## an isolated pair of neutral Ca and Sr atoms, lowest electronic state found, relative to the separate atoms
scalar-relativistic PBE0 results
remark: not checked against measurements
interaction energy ΔE_int at 2 Å: 5.762 eV
interaction energy ΔE_int at 2.2 Å: 3.655 eV
interaction energy ΔE_int at 2.4 Å: 2.535 eV
interaction energy ΔE_int at 2.6 Å: 1.880 eV
interaction energy ΔE_int at 2.8 Å: 1.368 eV
interaction energy ΔE_int at 3 Å: 0.913 eV

## an isolated pair of neutral Ne and Co atoms, lowest electronic state found, relative to the separate atoms
scalar-relativistic r²SCAN results
remark: not checked against measurements; r2SCAN's free Co atom has a configuration that isn't the lowest in CCSD(T)
interaction energy ΔE_int at 0.7 Å: 173.5 eV
interaction energy ΔE_int at 0.8 Å: 108.8 eV
interaction energy ΔE_int at 0.9 Å: 68.30 eV
interaction energy ΔE_int at 1 Å: 42.28 eV
interaction energy ΔE_int at 1.1 Å: 25.97 eV
interaction energy ΔE_int at 1.2 Å: 15.94 eV

## single gas-phase pair of neutral Br and Pt atoms, lowest-energy state found, with respect to the isolated atoms
scalar-relativistic ωB97M-V results
remark: not checked against measurements; lacks spin-orbit coupling, which matters here
interaction energy ΔE_int at 1.1 Å: 136.6 eV
interaction energy ΔE_int at 1.2 Å: 84.70 eV
interaction energy ΔE_int at 1.3 Å: 52.34 eV
interaction energy ΔE_int at 1.4 Å: 31.81 eV
interaction energy ΔE_int at 1.5 Å: 18.64 eV
interaction energy ΔE_int at 1.6 Å: 10.17 eV

## single gas-phase pair of neutral Na and Sc atoms, lowest-energy state found, with respect to the isolated atoms
scalar-relativistic PBE0 results
remark: not checked against measurements
interaction energy ΔE_int at 0.4 Å: 1056.3 eV
interaction energy ΔE_int at 0.45 Å: 764.7 eV
interaction energy ΔE_int at 0.5 Å: 556.9 eV
interaction energy ΔE_int at 0.6 Å: 313.1 eV
interaction energy ΔE_int at 0.7 Å: 190.8 eV
interaction energy ΔE_int at 0.8 Å: 125.1 eV

## an isolated pair of neutral K and Pd atoms, lowest electronic state found, relative to the separate atoms
scalar-relativistic Hartree-Fock results
remark: not checked against measurements
interaction energy ΔE_int at 0.6 Å: 903.9 eV
interaction energy ΔE_int at 0.7 Å: 536.2 eV
interaction energy ΔE_int at 0.8 Å: 314.7 eV
interaction energy ΔE_int at 0.9 Å: 190.6 eV
interaction energy ΔE_int at 1 Å: 119.8 eV
interaction energy ΔE_int at 1.1 Å: 77.41 eV

## single gas-phase pair of neutral I and Lu atoms, lowest-energy state found, with respect to the isolated atoms
scalar-relativistic LDA results
remark: not checked against measurements
interaction energy ΔE_int at 0.9 Å: 446.1 eV
interaction energy ΔE_int at 1 Å: 286.6 eV
interaction energy ΔE_int at 1.1 Å: 188.3 eV
interaction energy ΔE_int at 1.2 Å: 124.5 eV
interaction energy ΔE_int at 1.3 Å: 83.23 eV
interaction energy ΔE_int at 1.4 Å: 56.43 eV

## single gas-phase pair of neutral Kr and Sr atoms, lowest-energy state found, with respect to the isolated atoms
scalar-relativistic LDA results
remark: not checked against measurements
interaction energy ΔE_int at 1.3 Å: 67.00 eV
interaction energy ΔE_int at 1.4 Å: 47.36 eV
interaction energy ΔE_int at 1.5 Å: 33.64 eV
interaction energy ΔE_int at 1.6 Å: 23.97 eV
interaction energy ΔE_int at 1.8 Å: 12.13 eV
interaction energy ΔE_int at 2 Å: 6.049 eV

## single gas-phase pair of neutral Mg and Ge atoms, lowest-energy state found, with respect to the isolated atoms
scalar-relativistic LDA results
remark: not checked against measurements
interaction energy ΔE_int at 0.2 Å: 7336.7 eV
interaction energy ΔE_int at 0.25 Å: 4637.2 eV
interaction energy ΔE_int at 0.3 Å: 3033.5 eV
interaction energy ΔE_int at 0.35 Å: 2054.2 eV
interaction energy ΔE_int at 0.4 Å: 1432.8 eV
interaction energy ΔE_int at 0.45 Å: 1029.4 eV

## single gas-phase pair of neutral Sc and Pd atoms, lowest-energy state found, with respect to the isolated atoms
scalar-relativistic MP2 results
remark: not checked against measurements
interaction energy ΔE_int at 0.7 Å: 540.2 eV
interaction energy ΔE_int at 0.8 Å: 309.7 eV
interaction energy ΔE_int at 0.9 Å: 183.6 eV
interaction energy ΔE_int at 1 Å: 111.6 eV
interaction energy ΔE_int at 1.1 Å: 68.34 eV
interaction energy ΔE_int at 1.2 Å: 41.35 eV

## single gas-phase pair of neutral Al and Sc atoms, lowest-energy state found, with respect to the isolated atoms
scalar-relativistic MP2 results
remark: not checked against measurements
interaction energy ΔE_int at 1.6 Å: 6.470 eV
interaction energy ΔE_int at 1.8 Å: 3.043 eV
interaction energy ΔE_int at 2 Å: 1.607 eV
interaction energy ΔE_int at 2.2 Å: 0.312 eV
interaction energy ΔE_int at 2.4 Å: -0.299 eV

## an isolated pair of neutral Si and Ga atoms, lowest electronic state found, relative to the separate atoms
scalar-relativistic r²SCAN results
remark: not checked against measurements
interaction energy ΔE_int at 1.1 Å: 42.15 eV
interaction energy ΔE_int at 1.2 Å: 27.88 eV
interaction energy ΔE_int at 1.3 Å: 18.28 eV
interaction energy ΔE_int at 1.4 Å: 11.64 eV
interaction energy ΔE_int at 1.5 Å: 7.009 eV
interaction energy ΔE_int at 1.6 Å: 3.805 eV

## an isolated pair of neutral O and Zr atoms, lowest electronic state found, relative to the separate atoms
scalar-relativistic CCSD(T) results
remark: not checked against measurements
interaction energy ΔE_int at 0.8 Å: 122.8 eV
interaction energy ΔE_int at 0.9 Å: 67.82 eV
interaction energy ΔE_int at 1 Å: 36.58 eV
interaction energy ΔE_int at 1.1 Å: 18.42 eV
interaction energy ΔE_int at 1.2 Å: 7.246 eV
interaction energy ΔE_int at 1.3 Å: 0.321 eV

## single gas-phase pair of neutral Mg and Tc atoms, lowest-energy state found, with respect to the isolated atoms
scalar-relativistic CCSD(T) results
remark: not checked against measurements
interaction energy ΔE_int at 2.4 Å: 0.262 eV

## single gas-phase pair of neutral Fe and Co atoms, lowest-energy state found, with respect to the isolated atoms
scalar-relativistic r²SCAN results
remark: not checked against measurements
interaction energy ΔE_int at 0.6 Å: 574.3 eV
interaction energy ΔE_int at 0.7 Å: 312.6 eV

## single gas-phase pair of neutral H and Re atoms, lowest-energy state found, with respect to the isolated atoms
scalar-relativistic CCSD(T) results
remark: not checked against measurements; lacks spin-orbit coupling, which matters here
interaction energy ΔE_int at 0.45 Å: 178.1 eV
interaction energy ΔE_int at 0.5 Å: 130.9 eV
interaction energy ΔE_int at 0.6 Å: 73.02 eV
interaction energy ΔE_int at 0.7 Å: 42.04 eV
interaction energy ΔE_int at 0.8 Å: 24.48 eV
interaction energy ΔE_int at 0.9 Å: 14.00 eV

## single gas-phase pair of neutral Cr and La atoms, lowest-energy state found, with respect to the isolated atoms
scalar-relativistic r²SCAN results
remark: not checked against measurements; r2SCAN's free La atom has a configuration that isn't the lowest in CCSD(T)
interaction energy ΔE_int at 1.6 Å: 6.371 eV
interaction energy ΔE_int at 1.8 Å: 0.806 eV
interaction energy ΔE_int at 2 Å: -0.927 eV
interaction energy ΔE_int at 2.2 Å: -1.303 eV

## single gas-phase pair of neutral Ca and Ni atoms, lowest-energy state found, with respect to the isolated atoms
scalar-relativistic r²SCAN results
remark: not checked against measurements
interaction energy ΔE_int at 1.8 Å: -1.285 eV
interaction energy ΔE_int at 2 Å: -1.723 eV

## single gas-phase pair of neutral B and Hg atoms, lowest-energy state found, with respect to the isolated atoms
scalar-relativistic LDA results
remark: not checked against measurements
interaction energy ΔE_int at 1.1 Å: 30.59 eV
interaction energy ΔE_int at 1.2 Å: 19.10 eV
interaction energy ΔE_int at 1.3 Å: 11.73 eV
interaction energy ΔE_int at 1.4 Å: 6.949 eV
interaction energy ΔE_int at 1.5 Å: 3.850 eV
interaction energy ΔE_int at 1.6 Å: 1.858 eV

## single gas-phase pair of neutral Ar and Au atoms, lowest-energy state found, with respect to the isolated atoms
scalar-relativistic PBE0 results
remark: not checked against measurements
interaction energy ΔE_int at 0.7 Å: 655.4 eV
interaction energy ΔE_int at 0.8 Å: 392.1 eV
interaction energy ΔE_int at 0.9 Å: 239.8 eV
interaction energy ΔE_int at 1 Å: 151.0 eV
interaction energy ΔE_int at 1.1 Å: 97.40 eV
interaction energy ΔE_int at 1.2 Å: 63.79 eV

## an isolated pair of neutral Cr and Ni atoms, lowest electronic state found, relative to the separate atoms
scalar-relativistic r²SCAN results
remark: not checked against measurements
interaction energy ΔE_int at 0.25 Å: 7345.8 eV
interaction energy ΔE_int at 0.3 Å: 4725.6 eV
interaction energy ΔE_int at 0.35 Å: 3210.7 eV
interaction energy ΔE_int at 0.4 Å: 2280.8 eV
interaction energy ΔE_int at 0.45 Å: 1605.3 eV
interaction energy ΔE_int at 0.5 Å: 1118.7 eV

## single gas-phase pair of neutral Al and Hg atoms, lowest-energy state found, with respect to the isolated atoms
scalar-relativistic PBE0 results
remark: not checked against measurements
interaction energy ΔE_int at 0.6 Å: 852.9 eV
interaction energy ΔE_int at 0.7 Å: 509.8 eV
interaction energy ΔE_int at 0.8 Å: 319.9 eV
interaction energy ΔE_int at 0.9 Å: 204.7 eV
interaction energy ΔE_int at 1 Å: 130.1 eV
interaction energy ΔE_int at 1.1 Å: 83.55 eV

## an isolated pair of neutral K and Te atoms, lowest electronic state found, relative to the separate atoms
scalar-relativistic CCSD(T) results
remark: not checked against measurements
interaction energy ΔE_int at 1.2 Å: 85.25 eV
interaction energy ΔE_int at 1.3 Å: 58.38 eV
interaction energy ΔE_int at 1.4 Å: 40.07 eV
interaction energy ΔE_int at 1.5 Å: 27.73 eV
interaction energy ΔE_int at 1.6 Å: 19.40 eV
interaction energy ΔE_int at 1.8 Å: 9.560 eV

## an isolated pair of neutral Y and Nb atoms, lowest electronic state found, relative to the separate atoms
scalar-relativistic ωB97M-V results
remark: not checked against measurements
interaction energy ΔE_int at 1.4 Å: 31.13 eV
interaction energy ΔE_int at 1.5 Å: 18.58 eV
interaction energy ΔE_int at 1.6 Å: 10.46 eV
interaction energy ΔE_int at 1.8 Å: 2.241 eV
interaction energy ΔE_int at 2 Å: -0.412 eV
interaction energy ΔE_int at 2.2 Å: -1.291 eV

## an isolated pair of neutral As and Rh atoms, lowest electronic state found, relative to the separate atoms
scalar-relativistic Hartree-Fock results
remark: not checked against measurements
interaction energy ΔE_int at 1.3 Å: 41.86 eV
interaction energy ΔE_int at 1.4 Å: 26.31 eV
interaction energy ΔE_int at 1.5 Å: 16.60 eV
interaction energy ΔE_int at 1.6 Å: 10.55 eV
interaction energy ΔE_int at 1.8 Å: 3.920 eV
interaction energy ΔE_int at 2 Å: 1.259 eV